Computed values

Calculations on ZrPd6Zn [#123] with r2SCAN yield a stiffness matrix element C11 of 266 GPa, a stiffness matrix element C12 of 102 GPa, a stiffness matrix element C13 of 156 GPa, a stiffness matrix element C33 of 219 GPa, a stiffness matrix element C44 of 94.3 GPa and a stiffness matrix element C66 of 24.6 GPa.
With r2SCAN, we obtain for NaHfAsSe [R3m] an effective mass of conduction electrons within the a–b plane of 0.43 mₑ and an electron effective mass along c of 1.3 mₑ.
Calculations on NbOI3 [#5] with r²SCAN+rVV10 yield a G-modulus of 11.1 GPa, a Young's modulus E of 27.5 GPa, a Poisson's ratio ν of 0.24, a D_calc of 5.19 g/cc, a bulk modulus of 15.8 GPa and a universal elastic anisotropy index of 1.6.
Calculations on PbHoInBr6 [#163] with r²SCAN+rVV10 yield a cell volume per atom of 36.3 Å³/atom.
With r2SCAN, we obtain for HoB12 [#225] a ħω_p of 5.38 eV, a root-mean-square Fermi velocity of 10.9 ×10⁵ m/s and a product of resistivity and mean free path of 18.5 ×10⁻¹⁶ Ω m².
With r²SCAN+rVV10, we obtain for C12H10BrCuN6 [#2] a stiffness matrix element C24 of 16.0 GPa, a stiffness matrix element C25 of -0.8 GPa, a stiffness matrix element C26 of -2.3 GPa, a stiffness matrix element C34 of 24.2 GPa, a stiffness matrix element C35 of -5.7 GPa and a stiffness matrix element C36 of -3.2 GPa.
Calculations on Cd2P6O17 [#14] with HSE06 yield a calculated minimum direct band gap of 6.63 eV and a calculated band gap including spin-orbit coupling of 6.44 eV.
Calculations on BaMgFeF7 [#14] with r²SCAN+U yield a net spin moment of 0.00 μ_B/atom.
Calculations on AuTi5N4 [#166] with r2SCAN yield an ε′(633 nm) of -9.8 and an imaginary relative permittivity (2nk) at 633 nm of 10.
With r²SCAN+rVV10, we obtain for Bi3AsTe2 [#15] a G-modulus of 13.7 GPa, a Young's modulus E of 37.7 GPa, a Poisson's ratio ν of 0.37, a D_calc of 8.60 g/cc, a bulk modulus of 48.4 GPa and a universal elastic anisotropy index of 16.
With r²SCAN+rVV10, we obtain for orthorhombic perovskite CsCaI3 an electron effective mass for density of states calculations of 1.6 mₑ, a NC (300 K) of 4.9e+19 cm^-3, an energy separation to the next conduction band of 0.00 eV, a mh* of 2.4 mₑ, a hole density-of-states effective mass of 6.0 mₑ and a NV (300 K) of 3.7e+20 cm^-3.
With r²SCAN+rVV10, we obtain for CsMgPdCl6 [#5] a calculated band-gap energy of 0.77 eV.
With r2SCAN, we obtain for Co3FeN4 [I-42m] a ħω_p of 3.88 eV, a root-mean-square Fermi velocity of 3.42 ×10⁵ m/s, a product of resistivity and mean free path of 12.2 ×10⁻¹⁶ Ω m², a minimum plasma frequency of 3.54 eV, a largest principal plasma frequency of 4.04 eV and a resistivity scaling figure of merit ρλ for the best axis of 11.6 ×10⁻¹⁶ Ω m².
With r2SCAN, we obtain for Sc2Mn2Ge2C [I4/mmm] a fractional change in magnetic moment per fractional change in volume of 0.91 and a bulk modulus of 96.6 GPa.
Calculations on RbCrVS3 [#11] with r2SCAN yield an E_form of -1.21 eV atom⁻¹.
Calculations on Sr2FeHfO6 [Fm-3m] with r²SCAN+U yield a reflectance trough wavelength of 580 nm and a reflectance R(λ_dip) of 5 %.
With r²SCAN+rVV10, we obtain for KPbBiBr6 [P-31c] a cell volume per atom of 37.4 Å³/atom.
With r2SCAN, we obtain for the 121Sb Mössbauer resonance in Zr2Ni2InSb [#6] a mean isomer shift δ with respect to InSb of 2.63 mm/s.
With r2SCAN, we obtain for Mn4Sb3Te [#187] an E_form of -0.28 eV atom⁻¹.
With r²SCAN shifted to the HSE06 gap, we obtain for Pm6ReO12 [#148] a RI at 589 nm (polarization ⊥ c) of 2.13 and a real part of the refractive index for E ∥ c at 589 nm of 2.10.
Calculations on KInPuCl5 [#2] with r²SCAN+U yield a ΔE_hull of 47 meV per atom and a D_calc of 3.53 g/cc.
Calculations on ordered YTe0.8Se0.2 [#139] with r²SCAN+rVV10 yield a cell volume per atom of 28.0 Å³/atom.
Calculations on AgWO4 [#13] with r2SCAN yield a ΔE_hull of 44 meV per atom, a cohesive energy of 5.26 eV atom⁻¹, a D_calc of 7.82 g/cc and a formation energy per atom including spin-orbit coupling of -1.550 eV atom⁻¹.
With r2SCAN, we obtain for Ta2GeC [#160] a per-atom electron population of the occupied Ta(5d) states of 4.0, a DOS-weighted average of E − EF over occupied Ta 5d states of -3.90 eV, a per-atom electron population of the occupied Ge(4s) states of 1.3, a DOS-weighted average of E − EF over occupied Ge 4s states of -9.46 eV, a per-atom electron population of the occupied Ge(4p) states of 2.9 and a DOS-weighted average of E − EF over occupied Ge 4p states of -3.71 eV.